r²SCAN run on CuNi₈Y₃ (No. 160) finished: average partial charge on yttrium by Bader partitioning = 1.55 e, average partial charge on nickel by Bader partitioning = -0.56 e, average partial charge on copper by Bader partitioning = -0.21 e
r2SCAN+U run on TaNpO₄ (No. 13) finished: average partial charge on neptunium by Bader partitioning = 2.25 e, average partial charge on tantalum by Bader partitioning = 2.95 e, average partial charge on oxygen by Bader partitioning = -1.30 e
r2SCAN+rVV10 run on FrAmSe4 (P4/nbm) finished: average partial charge on francium by Bader partitioning = 0.80 e, average partial charge on americium by Bader partitioning = 1.60 e, average partial charge on selenium by Bader partitioning = -0.60 e
r2SCAN+rVV10 run on C₁₂H₁₂N₂O₂S₂ (No. 2) finished: average partial charge on carbon by Bader partitioning = 0.31 e, average partial charge on hydrogen by Bader partitioning = 0.07 e, average partial charge on oxygen by Bader partitioning = -1.20 e, average partial charge on nitrogen by Bader partitioning = -1.29 e, average partial charge on sulfur by Bader partitioning = 0.20 e
r2SCAN+rVV10 run on Be₂HgBr₆ (No. 15) finished: average partial charge on mercury by Bader partitioning = 0.74 e, average partial charge on beryllium by Bader partitioning = 1.68 e, average partial charge on bromine by Bader partitioning = -0.68 e
r2SCAN+rVV10 run on Ba3Pd (Cmcm) finished: average partial charge on barium by Bader partitioning = 0.62 e, average partial charge on palladium by Bader partitioning = -1.87 e
r²SCAN run on Y2Pd4Ga3Ge (P-4m2) finished: average partial charge on yttrium by Bader partitioning = 1.79 e, average partial charge on palladium by Bader partitioning = -0.98 e, average partial charge on gallium by Bader partitioning = 0.15 e, average partial charge on germanium by Bader partitioning = -0.14 e
r2SCAN+U run on CoBa₂SbO₆ (No. 139) finished: average partial charge on barium by Bader partitioning = 1.59 e, average partial charge on cobalt by Bader partitioning = 1.76 e, average partial charge on antimony by Bader partitioning = 3.00 e
r²SCAN run on Rh₄Ru₃Cr₂ (No. 2) finished: average partial charge on chromium by Bader partitioning = 0.85 e, average partial charge on ruthenium by Bader partitioning = -0.13 e, average partial charge on rhodium by Bader partitioning = -0.33 e
r²SCAN run on Au₄Fr₃ (No. 63) finished: average partial charge on francium by Bader partitioning = 0.73 e, average partial charge on gold by Bader partitioning = -0.55 e
r²SCAN run on ReCaBaN₃ (No. 194) finished: average partial charge on barium by Bader partitioning = 1.45 e, average partial charge on calcium by Bader partitioning = 1.57 e, average partial charge on rhenium by Bader partitioning = 1.42 e, average partial charge on nitrogen by Bader partitioning = -1.48 e
r²SCAN run on CrTaB (No. 62) finished: average partial charge on tantalum by Bader partitioning = 1.18 e, average partial charge on chromium by Bader partitioning = 0.33 e, average partial charge on boron by Bader partitioning = -1.50 e
r2SCAN+rVV10 run on CsLiY2S4 (Cmcm) finished: average partial charge on cesium by Bader partitioning = 0.78 e, average partial charge on lithium by Bader partitioning = 0.87 e, average partial charge on yttrium by Bader partitioning = 2.04 e, average partial charge on sulfur by Bader partitioning = -1.43 e
r2SCAN+rVV10 run on In₂Pt₃PdTe₆ (No. 164) finished: average partial charge on palladium by Bader partitioning = -0.13 e, average partial charge on platinum by Bader partitioning = -0.63 e, average partial charge on indium by Bader partitioning = 0.73 e, average partial charge on tellurium by Bader partitioning = 0.09 e
r2SCAN+U run on NpHgRb₂Br₆ (No. 146) finished: average partial charge on rubidium by Bader partitioning = 0.88 e, average partial charge on mercury by Bader partitioning = 0.01 e, average partial charge on neptunium by Bader partitioning = 2.18 e, average partial charge on bromine by Bader partitioning = -0.66 e
r²SCAN run on ZnRhNi₂C (No. 123) finished: average partial charge on nickel by Bader partitioning = 0.28 e, average partial charge on rhodium by Bader partitioning = -0.06 e, average partial charge on zinc by Bader partitioning = 0.44 e, average partial charge on carbon by Bader partitioning = -0.95 e
r²SCAN run on Sn₄Cu₈Ca₃ (No. 186) finished: average partial charge on calcium by Bader partitioning = 1.37 e, average partial charge on copper by Bader partitioning = -0.26 e, average partial charge on tin by Bader partitioning = -0.51 e
r2SCAN+rVV10 run on Ga₂TeS₂ (No. 9) finished: average partial charge on gallium by Bader partitioning = 1.08 e, average partial charge on tellurium by Bader partitioning = -0.39 e, average partial charge on sulfur by Bader partitioning = -0.89 e
r²SCAN run on Zn₂AgCu₃ (No. 12) finished: average partial charge on copper by Bader partitioning = -0.06 e, average partial charge on silver by Bader partitioning = -0.30 e, average partial charge on zinc by Bader partitioning = 0.24 e
r²SCAN run on Al₂PtRhLa (No. 129) finished: average partial charge on lanthanum by Bader partitioning = 1.61 e, average partial charge on rhodium by Bader partitioning = -1.92 e, average partial charge on platinum by Bader partitioning = -3.19 e, average partial charge on aluminum by Bader partitioning = 1.75 e
r²SCAN run on Bi₅Ba₅O₁₃ (No. 5) finished: average partial charge on barium by Bader partitioning = 1.58 e, average partial charge on bismuth by Bader partitioning = 1.84 e, average partial charge on oxygen by Bader partitioning = -1.31 e
r²SCAN run on FrAsP₂O₈ (No. 147) finished: average partial charge on francium by Bader partitioning = 0.94 e, average partial charge on arsenic by Bader partitioning = 3.06 e, average partial charge on phosphorus by Bader partitioning = 3.88 e, average partial charge on oxygen by Bader partitioning = -1.47 e
r2SCAN+rVV10 run on InAuK₂I₆ (No. 146) finished: average partial charge on potassium by Bader partitioning = 0.85 e, average partial charge on gold by Bader partitioning = -0.01 e, average partial charge on indium by Bader partitioning = 1.20 e, average partial charge on iodine by Bader partitioning = -0.48 e
r2SCAN+U run on Np₃PbCs₄O₁₂ (No. 229) finished: average partial charge on cesium by Bader partitioning = 0.85 e, average partial charge on lead by Bader partitioning = 1.49 e, average partial charge on neptunium by Bader partitioning = 2.81 e, average partial charge on oxygen by Bader partitioning = -1.11 e
r²SCAN run on Pd₃Ca₂Sb₄ (No. 139) finished: average partial charge on calcium by Bader partitioning = 1.45 e, average partial charge on palladium by Bader partitioning = -0.65 e, average partial charge on antimony by Bader partitioning = -0.23 e
r²SCAN run on Ga₄AuPdY₂ (No. 38) finished: average partial charge on yttrium by Bader partitioning = 1.68 e, average partial charge on palladium by Bader partitioning = -1.16 e, average partial charge on gold by Bader partitioning = -1.42 e, average partial charge on gallium by Bader partitioning = -0.19 e
r²SCAN run on ZnNi₂CoN (No. 123) finished: average partial charge on cobalt by Bader partitioning = 0.46 e, average partial charge on nickel by Bader partitioning = 0.29 e, average partial charge on zinc by Bader partitioning = 0.27 e, average partial charge on nitrogen by Bader partitioning = -1.30 e
r2SCAN+rVV10 run on Ga₂HgBaBr₈ (No. 148) finished: average partial charge on barium by Bader partitioning = 1.61 e, average partial charge on mercury by Bader partitioning = 0.00 e, average partial charge on gallium by Bader partitioning = 1.42 e, average partial charge on bromine by Bader partitioning = -0.56 e
r²SCAN run on Pt₄YLa (No. 216) finished: average partial charge on lanthanum by Bader partitioning = 1.51 e, average partial charge on yttrium by Bader partitioning = 1.77 e, average partial charge on platinum by Bader partitioning = -0.82 e
r²SCAN run on OsHo₂Ge₂ (No. 12) finished: average partial charge on holmium by Bader partitioning = 1.53 e, average partial charge on osmium by Bader partitioning = -1.32 e, average partial charge on germanium by Bader partitioning = -0.87 e
r²SCAN run on Sr8Pd3In4N5 (Immm) finished: average partial charge on strontium by Bader partitioning = 1.39 e, average partial charge on palladium by Bader partitioning = -0.30 e, average partial charge on indium by Bader partitioning = -0.53 e, average partial charge on nitrogen by Bader partitioning = -1.61 e
r²SCAN run on In₆TiSc₅ (No. 71) finished: average partial charge on scandium by Bader partitioning = 1.27 e, average partial charge on titanium by Bader partitioning = 0.77 e, average partial charge on indium by Bader partitioning = -1.19 e